| Crystal | Space group | System | Functional | Remark | Result |
|---|---|---|---|---|---|
| TiCu2Ni2 | I4/mmm, tetragonal | - | MACE-MPA-0 (machine-learned potential) | - | formation energy 0.0 eV per atom |
| IrAg7 | Fm-3m | - | DFT-r2SCAN | without LO-TO splitting | maximum zone-center phonon frequency (no LO-TO splitting) 184 1/cm |
| Y4Te3SeS3 | C2 | - | DFT-r2SCAN | - | average nearest-neighbor distance around S (CN = 4) 2.738 Å; average nearest-neighbor distance around Se (CN = 4) 2.823 Å |
| chalcopyrite CuInS2 | I-42d | +3% biaxial strain in the (001) plane | DFT-r2SCAN | - | strain energy Es 8.145 meV/atom; average in-plane normal stress (+ tensile, − compressive) 2.015 GPa |